compound  symmetry  functional  result
thallium barium actinium oxide (TlBa<sub>2</sub>AcO<sub>5</sub>)  #36  r²SCAN  m<sub>e</sub>* 0.55 mₑ
NbRh6Ga5  Immm  r²SCAN  interband ε<sub>2</sub> at 3 eV 18; interband ε<sub>2</sub> at 5 eV 9.3
Ca-Al-Sn compound CaAl<sub>2</sub>Sn<sub>2</sub>  #164  r²SCAN  occupation n_3p per Al atom 1.9; occupied Al 3p band centre relative to E<sub>F</sub> -4.16 eV; occupation n_5s per Sn atom 1.4; occupied Sn 5s band centre relative to E<sub>F</sub> -7.76 eV; occupation n_5p per Sn atom 3.4; occupied Sn 5p band centre relative to E<sub>F</sub> -2.73 eV
Sc-Ni-Cu-Al compound Sc<sub>3</sub>NiCu<sub>2</sub>Al<sub>3</sub>  #189  r²SCAN  g(E<sub>F</sub>) 0.52 per eV per atom
Pd-Pt-Zn compound Pd<sub>6</sub>Pt<sub>3</sub>Zn  #11  r²SCAN  mean Bader effective charge Q<sub>B</sub> of Pd -0.01 e; mean Bader effective charge Q<sub>B</sub> of Pt -0.16 e; mean Bader effective charge Q<sub>B</sub> of Zn 0.56 e
AlAsS<sub>4</sub>  #16  HSE  calculated E<sub>gap</sub> 2.97 eV
CuRh2F11  Iba2  r2SCAN+U+rVV10  absolute difference between majority- and minority-spin VBM energies 0.37 eV; spin splitting between the conduction band edges 2.09 eV
Hf-Mn-Al compound Hf<sub>6</sub>MnAl<sub>2</sub>  #189  r²SCAN  Hf 5d partial density of states at the Fermi level per eV per Hf atom 0.94; Mn 3d partial density of states at the Fermi level per eV per Mn atom 0.82; Al 3p partial density of states at the Fermi level per eV per Al atom 0.33